Calculated properties

A surface Mo atom (bonded to H and 10 Mo, and to Si of the adsorbate; level with the adsorbate-free surface's top heavy atom; one of 4 alike) beside intact adsorbed Si2H6 on uncovered (110) face of molybdenum (θ = 0.89 nm⁻²) was studied in RPBE ΔSCF on r2SCAN+rVV10 geometries (remark: its lab check passed, but had no case like this; partly dissociated, with a bond stretched by over 18%; at best metastable, as a reacted form is lower), where its core-level Mo 3d5/2 binding energy (from the Fermi level, calibrated to one measured line) equals 227.63 eV and its core-level Mo 3d5/2 binding-energy shift (relative to the substrate's own line) equals -0.27 eV.